With LDA on r²SCAN+rVV10 geometries, we obtain for an isolated slab of 6 cation layers cleaved from bulk rutile TiO2 (P42/mnm) along the (110) plane (2×1 cell, bare, 2 Al on Ti sites and 1 O vacancy per 38 Å² cell, dopants in the outermost cation layer) (remark: not checked against measurements) a solution energy (taking up corundum and giving off rutile TiO2) of 0.948 eV per Al and a doping-induced change in the vacuum level difference (dopant-side surface minus opposite surface) of -0.40 eV. With one-shot HSE06 on r²SCAN+rVV10 orbitals and geometries, we obtain for a free-standing (001) film of 6 cation layers cut from antipolar orthorhombic (Pbca) HfO2 (indexed on a 10.0 × 5.2 × 5.0 Å cell, bare, doped with 1 Al for Hf and 1 interstitial H per 52 Å² cell, dopants in the middle layers) (remark: not checked against measurements) a ΔE_sol(Al) (corundum + H2O in, monoclinic HfO2 out) of 1.161 eV per Al. Calculations on a free-standing (110) film of 6 cation layers cut from rutile (P42/mnm) SnO2 (2×1 cell, bare, doped with 2 Al for Sn and 1 O vacancy per 43 Å² cell, dopants in the second cation layer) with LDA on r²SCAN+rVV10 geometries (remark: not checked against measurements) yield a solution energy (taking up corundum and giving off rutile SnO2) of 1.230 eV per Al and a doping-induced change in the vacuum level difference (dopant-side surface minus opposite surface) of 0.06 eV. With one-shot HSE06 on r²SCAN+rVV10 orbitals and geometries, we obtain for an isolated slab with 6 metal-atom layers built from bulk P21/c ZrO2 in the (111) orientation (bare, doped with 1 Al for Zr and 1 interstitial H per 49 Å² cell, dopants in the middle layers) (remark: not checked against measurements) a ΔE_sol(Al) (corundum + H2O in, monoclinic ZrO2 out) of 1.163 eV per Al.